Computed values

the reaction HN(CH3)2* → N(CH3)2* + H* on Si-terminated Mo3Si(110); rev-vdW-DF2 (remark: this method missed its lab check); activation barrier from the adsorbed reactant: 1.14 eV; energy of the transition state relative to the gas-phase reactant: -0.09 eV
the reaction cyclo[CH(CH2CH3)CH2CH2CH2CH2]* → cyclo[C(CH2CH3)CH2CH2CH2CH2]* + H* on Mo(110); optB88-vdW//rev-vdW-DF2 (remark: the same calculation in rev-vdW-DF2 missed its lab check); activation barrier from the adsorbed reactant: 0.93 eV; energy of the transition state relative to the gas-phase reactant: 0.06 eV
TaBr3(ads) → TaBr2(ads) + Br(ads) on Al-terminated Al3Ta(110); r2SCAN+rVV10//rev-vdW-DF2 (remark: the same calculation in rev-vdW-DF2 missed its lab check); activation barrier from the adsorbed reactant: 0.33 eV
the reaction CH2C(C)CH2* → CH2C(C)CH* + H* on Ru(10-15); optB88-vdW//rev-vdW-DF2 (remark: the same calculation in rev-vdW-DF2 missed its lab check); activation barrier from the adsorbed reactant: 1.28 eV
reaction HBr* → Br* + H* on Si-terminated TiSi(210) (axes b < c < a); r2SCAN+rVV10//rev-vdW-DF2 (remark: the same calculation in rev-vdW-DF2 missed its lab check; the saddle is mainly another motion than the bond's breaking); activation barrier from the adsorbed reactant: 0.04 eV; energy of the transition state relative to the gas-phase reactant: -0.51 eV
elementary step cyclo[C(CHCH2)CHCHCHCH]* → cyclo[C(CHCH2)CCHCHCH]* + H* over Si-terminated IrSi(011) (lattice parameters b < a < c); optB88-vdW//rev-vdW-DF2 (remark: the same calculation in rev-vdW-DF2 missed its lab check); activation barrier from the adsorbed reactant: 1.14 eV
decomposition of surface-bound cyclo[CH(SiH)CHCHCHCH] to surface cyclopentadienyl and surface SiH on NbSi2(10-12) terminated by Si; rev-vdW-DF2 (remark: this method missed its lab check); activation barrier from the adsorbed reactant: 0.50 eV
Rh(CH2CHCH2)3* dissociation to Rh(CH2CHCH2)2(CH2CHCH)* + H* on O/Rh(111) with 5.1 O atoms/nm², slab area 1.57 × 10⁻¹⁴ cm² per cell; optB88-vdW//rev-vdW-DF2 (remark: the same calculation in rev-vdW-DF2 missed its lab check on clean surfaces' barriers); activation barrier from the adsorbed reactant: 0.88 eV; energy of the transition state less that on the clean surface, both relative to the gas: 0.08 eV
HCO(ads) → CH(ads) + O(ads) on Si-terminated tetragonal MoSi2(112); optB88-vdW//rev-vdW-DF2 (remark: the same calculation in rev-vdW-DF2 missed its lab check); activation barrier from the adsorbed reactant: 0.80 eV
*CCCHCCHO → *CCCHCCO + *H over Cu(111); optB88-vdW//rev-vdW-DF2 (remark: the same calculation in rev-vdW-DF2 missed its lab check); activation barrier from the adsorbed reactant: 1.15 eV
the reaction Ir(EtCp)(cod)* → Ir(cyclo[C(CHCH3)CHCHCHCH])(cod)* + H* on Ir(111) precovered with 3.7 NH per nm², 1.61 nm² cell, cod: 1,5-cyclooctadiene; optB88-vdW//rev-vdW-DF2 (remark: the same calculation in rev-vdW-DF2 missed its lab check on clean surfaces' barriers; the search may have missed a lower arrangement of the layer); activation barrier from the adsorbed reactant: 1.19 eV
SiBr3N(CH3)2* → SiBr2N(CH3)2* + Br* on C49 TiSi2(021) (Si-terminated, a < c < b setting); r2SCAN+rVV10//rev-vdW-DF2 (remark: the same calculation in rev-vdW-DF2 missed its lab check); activation barrier from the adsorbed reactant: 0.52 eV; energy of the transition state relative to the gas-phase reactant: -0.24 eV